Computed values

Q: What does DFT-PBEsol give for a (010) slab of Al2AuTi3 (Cmmm) (t_film = 17.6 Å)?
A: The vacuum work function is 4.2 eV.

Q: What does SOGGA give for a (100) slab of Mn2YPN (Cmcm) (t_film = 3.6 Å)?
A: The vacuum work function is 3.6 eV.

Q: What does DFT (LDA) give for a (010) film of MgIn3Sn2 (about 14 Å thick (on the ordered crystal's own axes))?
A: The vacuum work function is 4.4 eV.

Task: estimate the vdW-DF-cx result for the (100) surface of PdAu2Sn6 (C2/m) (5.0 Å film).
Answer: vacuum work function 4.2 eV

Task: estimate the r2SCAN+SOC result for the (110) surface of NbW5Mo4 (P4/mmm) (6.7 Å film).
Answer: vacuum work function 4.8 eV

Task: estimate the DFT-PBEsol result for a (11-20)-cut slab of WTa2ZrC4 (~8 Å thick, outermost Ta replaced by Hf).
Answer: vacuum work function 3.5 eV

Task: estimate the r2SCAN+rVV10 result for a (001) slab of Ti2Zr2C3 (C2/m) (t_film = 5.3 Å).
Answer: vacuum work function 3.5 eV

Q: What does DFT (LDA) give for a (10-10) slab of C14 Cr2Ti (P63/mmc) (t_film = 12.5 Å)?
A: The vacuum work function is 3.8 eV.